m-zirconium dioxide, nearest-neighbor $\mathrm{Sc_{Zr}}$–$\mathrm{Ta_{Zr}}$ pair, charge -1, spin 1/2, about C1 symmetry, nucleus: Sc with 7 O at 2.07 to 2.36 Å, part of the defect, 3.27 Å from the atom with the most spin / HSE06 (remark: transition-metal guests' couplings missed their lab check) / isotropic ⁴⁵Sc hyperfine coupling constant A$_{iso}$: 4.62 MHz / b(⁴⁵Sc) (where A$_∥$ = a + 2b): 0.60 MHz
HfZrO4 (Pc), Al on Hf's site next to Sc on Hf's site, polar orthorhombic phase, Hf and Zr in alternate (001) planes, charge -1, spin 1/2, about C1 symmetry, nucleus: Sc with 7 O at 2.04 to 2.58 Å, part of the defect, 2.58 Å from the atom with the most spin / PBEsol on HSE06 geometries (remark: transition-metal guests' couplings missed their lab check; this charge is never the stable one) / isotropic ⁴⁵Sc hyperfine coupling constant A$_{iso}$: -4.58 MHz / b(⁴⁵Sc) (where A$_∥$ = a + 2b): 1.03 MHz